[r2SCAN meta-GGA] V2FeB2 (P4/mbm, No. 127), isolated Ge solute atom: solution energy of Ge relative to its pure element = 1.09 eV, Ge dissolution enthalpy under solute-saturated conditions = 1.64 eV, change in crystal volume on incorporating a single germanium impurity = 2.5 Å3
[r2SCAN meta-GGA] HfTiP (Pnma, No. 62): atomic volume = 16.1 Å^3/atom
[r2SCAN meta-GGA] NbPd2 (110) (Immm, No. 71): E_surf = 1.96 J/m²
[r2SCAN meta-GGA] TmNbSi (P4/nmm, No. 129) (remark: 4f moments left out): magnetic moment per atom = 0.21 μ_B/atom
[rev-vdW-DF2] WS5 (Cmcm, No. 63): ΔH_f = -0.16 eV per atom
[an optimally tuned hybrid (PBE-based)] Na4WO5 (P-1, No. 2): tuned short-range exact-exchange admixture = 25.5 %, quadratic spread of the Wannier function used to tune the functional = 1.08 Å²
[the study of a defect (r²SCAN+rVV10, against HSE06's band edges)] PbSnTe2 (P4/mmm, No. 123), O at an interstitial site (O(i)): defect formation energy for a midgap Fermi level, minimized over the allowed atomic chemical potentials = 0.59 eV, interstitial formation energy at mid-gap (elemental reference) = -2.09 eV
[r²SCAN+rVV10] orthorhombic AgInS2: ΔH_f = -0.55 eV per atom